Computed values

crystal, space group, case, functional, remark, "change in the work of rigid separation from the pure host value, per hydrogen atom [eV]", maximum traction under rigid separation (estimated at the r2SCAN peak-traction opening) [GPa], "relative change in peak traction compared with the pure crystal, estimated at the r2SCAN peak opening [%]"
Ir, Fm-3m, "cleavage through a sheet of interstitial H in the (111) plane, 7.82 H per nm² or 1 per 2 primitive cells of the plane, neutral cell, cut between atomic planes 2.22 Å apart", PBEsol on rescaled r2SCAN geometries, not checked against measurements, -1.29, 33.0, -26.2
Cu, #225, "(111) cleavage through a layer of interstitial H, H areal density 2.01 nm⁻², i.e. 1 per 9 in-plane primitive cells, uncharged cell, interlayer spacing 2.06 Å at the cut", RPBE on rescaled r2SCAN geometries, not checked against measurements, -0.52, 16.7, -3.6